Calculated properties

Q: What does DD-r²SCAN give for P on O's site in monoclinic HfO2 (P21/c) (on the O site with 4 Hf neighbours at a mean 2.20 Å, net spin 0 μB at charge +3 and 1 μB at charge +2, in a metastable form at charge +2) (remark: it has rearranged away from the named sites; one charge is never the lowest (negative U); the host also self-traps holes; such values missed their lab check)?
A: The emission FWHM at 0 K for hole capture in charge state +2 is 0.52 eV.

Q: What does HSE06 on r²SCAN+rVV10 geometries give for wurtzite-type GaN with calcium substituted on 8.33% and silicon on 8.33% of the cation sites (relaxed lattice parameters and positions (zero stress), one Ga$_{40}$Ca$_{4}$Si$_{4}$N$_{48}$ SQS, no configurational averaging) (remark: this method missed its lab check)?
A: The calculated E$_{gap}$ (counting any defect levels) is 2.94 eV.

Task: estimate the PBEsol ΔSCF on r²SCAN geometries result for the $\mathrm{Ge_{Ga}}$–$\mathrm{N_{O}}$ pair in β-gallium oxide (C2/m, no. 12) (charge 0, on the Ga site with 4 O at 1.84 to 1.87 Å and the O site with 4 Ga at 1.87 to 2.07 Å, atom: Ge with 1 N at 1.79 Å and 3 O at 1.79 to 1.80 Å, part of the defect) (remark: such values missed their lab check).
Answer: Ge 2p core-level binding energy shift relative to substitutional Ge on the Ga site in charge state +1 -0.86 eV

Q: What does PBE0-D3(BJ)//ωB97X-D3(BJ) give for the gas-phase dissociative electron attachment e⁻ + As(vinyl)3 → As(vinyl)2⁻ + C2H3 (remark: not checked against measurements)?
A: The minimum energy thermochemically required for the reaction at 0 K is 1.47 eV.

Q: What does HSE06+D3(BJ) give for an O vacancy with added N near the interface of amorphous HfO2 on monolayer WSe2 (2.0 Å from interface 1 on the amorphous HfO$_{2}$ side) (remark: one site in one model; the defect moves or rebonds away from this site; includes a wider rearrangement of the stack; a lower structure may be missing; not checked against measurements)?
A: The passivation reaction energy (negative if exothermic) exchanging atoms with N2 molecules (Fermi level at mid-gap of monolayer WSe2) is -0.65 eV and the passivation reaction energy (negative if exothermic) from NH3, releasing 3/2 H2 (Fermi level at mid-gap of monolayer WSe2) is 0.47 eV.

Task: estimate the harmonic transition-state theory on RPBE//rev-vdW-DF2 result for the reaction BH3* + I* → BH2* + HI* on Mo(321).
Answer: common logarithm of the rate constant of the forward reaction in s⁻¹ per site, at 200 °C and unit coverages -12.5, common logarithm of the rate constant of the forward reaction in s⁻¹ per site, at 300 °C and unit coverages -7.8, common logarithm of the rate constant of the forward reaction in s⁻¹ per site, at 400 °C and unit coverages -4.6 and base-10 logarithm of the per-site reverse rate constant in s⁻¹ at 300 °C and unit coverages 6.7

Task: estimate the r²SCAN+rVV10 result for the etch step (*O)2GeF2 + H2O(g) → (*O)GeF2(OH) + *OH (H2O breaking the Ge-O back bond; once the site has reacted with 1 HF; Ge in place of the reacting Si atom) on (101) surface of α-cristobalite SiO$_{2}$ with a single-silanol density of 4.9 nm⁻² (lateral cell size: 1.63 nm²).
Answer: pre-reaction highest occupied energy level of the slab with respect to vacuum -8.33 eV, lowest unoccupied level of the slab relative to the vacuum level before reaction -2.11 eV and difference in outward supercell dipole between the transition state and the starting surface (TS minus surface) -0.22 e Å

Q: What does r²SCAN+rVV10 give for the Pt(111)/wz-Al$_{0.67}$Sc$_{0.33}$N(0001)/Pt(111) heterostructure under short-circuit conditions (8 cation planes thick, ordered alloy with zigzag chains of the rarer cation, at -2% biaxial strain, fcc Pt strained to fit the film, abrupt single-domain model, planes counted from the interface that the polarization points away from) (remark: not checked against measurements)?
A: The out-of-plane polar shift between the cation and anion sublattices at cation layer 1 is 0.50 Å, the out-of-plane polar shift between the cation and anion sublattices at cation layer 2 is 0.58 Å, the out-of-plane polar shift between the cation and anion sublattices at cation layer 3 is 0.58 Å, the out-of-plane polar shift between the cation and anion sublattices at cation layer 4 is 0.58 Å, the out-of-plane polar shift between the cation and anion sublattices at cation layer 5 is 0.57 Å and the out-of-plane polar shift between the cation and anion sublattices at cation layer 6 is 0.57 Å.

Q: What does r²SCAN+rVV10 give for MoOF4 adsorbed on hydroxylated ZrO$_{2}$(-111) in the monoclinic phase, with 4.5 bridging OH/nm² (1.33 nm² periodic slab model) (remark: not checked against measurements; includes a rearrangement of the surface)?
A: The adsorption energy for molecular (undissociated) adsorption, negative if favourable is -3.10 eV.

Task: estimate the HSE result for the $\mathrm{Pt_{Si}}$–$\mathrm{H_{i}}$ pair in silicon (charge 0, spin 1/2, about Cs symmetry, nucleus: Pt with 1 H at 1.62 Å and 4 Si at 2.37 to 2.38 Å, part of the defect and with the most spin) (remark: transition-metal guests' couplings missed their lab check; much of the isotropic part may be the PAW potential's error; the orbital term is left out, and may be large).
Answer: ¹⁹⁵Pt principal hyperfine coupling constant (smallest in magnitude) 274 MHz, intermediate-magnitude principal value of the ¹⁹⁵Pt hyperfine tensor -462 MHz, largest-magnitude principal value of the ¹⁹⁵Pt hyperfine tensor -610 MHz and core-polarization part of the isotropic ¹⁹⁵Pt hyperfine coupling -77.7 MHz

Q: What does r²SCAN-D4//ωB97X-D3(BJ) give for gaseous MoO2S (name: dioxosulfidomolybdenum) (remark: not checked against measurements)?
A: The IE_v is 9.75 eV, the adiabatic ionization potential is 9.48 eV, the vertical electron affinity (VEA) is 3.06 eV, the adiabatic electron affinity (AEA) is 3.29 eV and the vertical detachment energy of the anion is 3.64 eV.

Task: estimate the B2GP-PLYP-D3(BJ)//ωB97X-D3(BJ) result for the gas-phase dissociative ionization e⁻ + TiF2(NMe2)2 → TiF2(NMe2)⁺ + NMe2 + 2 e⁻ (remark: not checked against measurements).
Answer: minimum energy thermochemically required for the reaction at 0 K 10.66 eV

Task: estimate the r²SCAN result for a-InGaZnO$_{4}$ containing one V_O (mean of O bonded to 1 In and 3 Zn) (remark: a learned potential made the glass; not checked against measurements).
Answer: E − ⟨E⟩ over O sites at q = +2 -0.15 eV

Q: What does ωB97X-D3(BJ) give for the transition state of the gas-phase reaction Si(CH3)3(NHSi(CH3)3) + Si(NH2)4 → Si(CH3)3(NH2) + Si(CH3)3(NHSi(NH2)3) (singlet path; second reactant: a molecular model of an amino group; surface modeled: silicon nitride)?
A: The Si-N distance (longer forming bond) is 2.55 Å and the Si-N Mayer bond order (longer forming bond) is 0.20.

Q: What does DFT-LDA give for rocksalt-structured Al$_{0.83}$Sc$_{0.17}$N with substitutional Ga at a cation fraction of 16.7% (relaxed lattice parameters and positions (zero stress), one Al$_{32}$Sc$_{8}$Ga$_{8}$N$_{48}$ SQS, no configurational averaging)?
A: The a is 4.125 Å.

Task: estimate the DFT-LDA result for polar orthorhombic (Pca21) Hf0.5Zr0.5O2 with N on 3.12% of the anion sites and compensating vacancies on 1.56% of the O sites ((001) film at +2% biaxial strain, one quasi-random Hf16Zr16O61N2 cell, single domain, axis 1 the long one and 3 along the polarization as counted from fluorite) (remark: not checked against measurements).
Answer: piezoelectric coefficient e$_{33}$ -1.79 C/m2, piezoelectric coefficient e$_{31}$ -1.91 C/m2, piezoelectric coefficient e$_{32}$ -1.52 C/m2, piezoelectric coefficient e$_{15}$ -0.36 C/m2 and piezoelectric coefficient e$_{24}$ 0.57 C/m2

Task: estimate the RPBE on rescaled r²SCAN geometries result for a free-standing 0.78 nm diameter [110] nanowire of scandium trialuminide (Pm-3m, no. 221) (16 atoms per unit cell, composition Al$_{12}$Sc$_{4}$, T = 300 K, transport along the wire axis) (remark: not checked against measurements; functionals differ widely on its moments; its moments gain little, and may vanish with more k-points).
Answer: ballistic conductance at -0.2 eV relative to the Fermi level 3.16 G₀, ballistic conductance at -0.1 eV relative to the Fermi level 3.36 G₀, ballistic conductance at +0.1 eV relative to the Fermi level 4.99 G₀ and ballistic conductance at +0.2 eV relative to the Fermi level 5.01 G₀

Q: What does detailed balance with unit sticking on optB88-vdW//rev-vdW-DF2 give for CpH adsorbed on Si-terminated NbSi2(10-12) (remark: the same calculation in rev-vdW-DF2 missed its lab check on binding energies)?
A: The common logarithm of the desorption rate coefficient k$_{des}$ in s⁻¹ at 200 °C is 4.7, the common logarithm of the desorption rate coefficient k$_{des}$ in s⁻¹ at 300 °C is 7.1 and the common logarithm of the desorption rate coefficient k$_{des}$ in s⁻¹ at 400 °C is 8.7.

Q: What does B2GP-PLYP-D3(BJ)//ωB97X-D3(BJ) give for the gas-phase dissociation WO2Cl → WO2 + Cl (remark: not checked against measurements)?
A: The ΔE$_{diss}$(0 K) is 4.89 eV.

Task: estimate the ωB97M-V/C-PCM//B3LYP-D4 result for the aqueous cleavage of the Ge-O bond of Ge(OH)F2-OGe(OH)3 (a cluster model of GeO2) by H3PO4 (3 further explicit waters, etchant at 1 mol/L, associative path) (remark: this method missed its lab check; in ωB97M-V/SMD it lies below a neighboring minimum, so is no barrier from that side).
Answer: Gibbs free energy change at 25 °C from the separated reactants to transition state 4 (in which 2 H transfers occur) -7.9 kJ/mol

Task: estimate the r²SCAN-D4/SMD//B3LYP-D4 with no outer waters and a literature proton hydration energy result for the aqueous half-reaction [CrF2(H2O)4]⁺ + e⁻ ⇌ [CrF2(H2O)3] + H2O (remark: the same calculation in ωB97M-V/SMD missed its lab check; the method's mean absolute error on like measurements is 0.26 V).
Answer: standard redox potential (vs. SHE) -0.96 V

Task: estimate the transition-state theory on optB88-vdW//r²SCAN+rVV10 result for the reaction aniline → NHPh* + H* (by N-H scission) on clean (111) facet of Ir (A = 1.02 nm², P = 10 Pa) (remark: r2SCAN+rVV10 missed its lab check on sticking probabilities; assumes that the H is carried off).
Answer: base-10 logarithm of the per-site net rate in s⁻¹ at 150 °C, assuming no competing reactions 3.5, base-10 logarithm of the per-site net rate in s⁻¹ at 250 °C, assuming no competing reactions 4.3, base-10 logarithm of the per-site net rate in s⁻¹ at 350 °C, assuming no competing reactions 4.3 and base-10 logarithm of the per-site net rate in s⁻¹ at 450 °C, assuming no competing reactions 4.3

Q: What does rev-vdW-DF2//r²SCAN+rVV10 give for the reaction Ru(tmm)(CO)3 → Ru(tmm)(CO)2* + CO* (Ru(tmm)(CO)3 = tricarbonyl(trimethylenemethane)ruthenium) at a full inhibitor layer of pyridine (bound by pyridine → C5H4N* + ½ H2; 4.5 per nm²), less one molecule per cell, on pristine (100) surface of TiN (1.78 nm² periodic slab model) (remark: not checked against measurements)?
A: The E$_{TS}$ relative to the separated reactants is 1.56 eV, the activation barrier from the adsorbed state is 1.95 eV, the ΔE$_{TS}$, inhibited minus uninhibited surface, each at its best site is 1.85 eV and the reaction energy from the separated reactants to the adsorbed products is 0.47 eV.

Q: What does HISS give for Ru on Ga's site in zinc-blende GaAs (F-43m) (net spin 0 μB at charge +1 and 1 μB at charge 0) (remark: such values missed their lab check)?
A: The E(q = +1, R$_{eq}$ of q = 0) − E(q = +1, R$_{eq}$ of q = +1) is 0.19 eV, the Huang–Rhys S of the final charge state +1 after a vertical transition at the geometry of charge state 0 is 12, the effective phonon energy ħΩ in charge state +1, along the +1/0 configuration coordinate is 15 meV, the E(q = 0, R$_{eq}$ of q = +1) − E(q = 0, R$_{eq}$ of q = 0) is 0.20 eV, the Huang–Rhys S of the final charge state 0 after a vertical transition at the geometry of charge state +1 is 13 and the effective phonon energy ħΩ in charge state 0, along the +1/0 configuration coordinate is 15 meV.